formula	theory	remark	result
calcium sulfide (100) (Fm-3m)/AgLaOS (102) (P4/nmm) heterojunction	r2SCAN+rVV10 with HSE06 band edges	-	VBM of CaS relative to AgLaOS -0.657 eV; CBM of CaS relative to AgLaOS 0.345 eV
silver cobalt oxide (0001) (P63/mmc)/selenium dioxide (100) (P42/mbc) heterojunction	r2SCAN+rVV10 with HSE06 band edges	-	VBM of AgCoO2 relative to SeO2 1.14 eV; CBM of AgCoO2 relative to SeO2 -1.08 eV
alumina (0001) (R-3c)/cadmium sulfide (0001)A (P63mc) heterojunction	r2SCAN+rVV10 with HSE06 band edges	-	VBM of Al2O3 relative to CdS -1.53 eV; CBM of Al2O3 relative to CdS 4.47 eV
MgAs4 (100) (P41212)/germanium (110) (Fd-3m) heterojunction	r2SCAN+rVV10 with HSE06 band edges	-	VBM of MgAs4 relative to Ge -0.973 eV; CBM of MgAs4 relative to Ge -0.242 eV
potassium magnesium fluoride (110) (Pm-3m)/tin dioxide (110) (P42/mnm) heterojunction, lattice match 2	r2SCAN+rVV10 with HSE06 band edges	-	VBM of KMgF3 relative to SnO2 -2.86 eV; CBM of KMgF3 relative to SnO2 4.08 eV
strontium pyroborate (101) (P21/c)/yttrium orthoaluminate (001) (Pnma) heterojunction, lattice match 3	r2SCAN+rVV10 with HSE06 band edges	-	VBM of Sr2B2O5 relative to YAlO3 -0.489 eV; CBM of Sr2B2O5 relative to YAlO3 -1.68 eV
ScAlN2 (100) (Pmc21) [wurtzite (11-20)]/InGaSb2 (100) (P-4m2) [zincblende (110)] heterojunction	r2SCAN+rVV10 with HSE06 band edges	-	VBM of ScAlN2 relative to InGaSb2 -2.44 eV; CBM of ScAlN2 relative to InGaSb2 1.66 eV
P63mc InN(11-20) on P-4m2 AlGaAs2(100) [zincblende (110)]	r2SCAN+rVV10 with HSE06 band edges	-	VBM of InN relative to AlGaAs2 -1.15 eV; CBM of InN relative to AlGaAs2 -2.21 eV
R3m GeTe(11-20) on Pm-3m BaZrO3(110)	r2SCAN+rVV10 with HSE06 band edges	-	VBM of GeTe relative to BaZrO3 3.79 eV; CBM of GeTe relative to BaZrO3 -0.179 eV
R-3m RbTmS2(10-14) on P63mc AlN(11-20)	r2SCAN+rVV10 with HSE06 band edges	4f levels left out	VBM of RbTmS2 relative to AlN 0.579 eV; CBM of RbTmS2 relative to AlN -1.88 eV
zinc sulfide (110) (F-43m)/magnesium germanium arsenide (100) (I-42d) heterojunction	r2SCAN+rVV10 with HSE06 band edges	-	VBM of ZnS relative to MgGeAs2 -1.37 eV; CBM of ZnS relative to MgGeAs2 0.524 eV
copper gallium diselenide (101) (I-42d)/Ba2BiSbO6 (10-14) (R-3) heterojunction	r2SCAN+rVV10 with HSE06 band edges	-	VBM of CuGaSe2 relative to Ba2BiSbO6 0.909 eV; CBM of CuGaSe2 relative to Ba2BiSbO6 -0.428 eV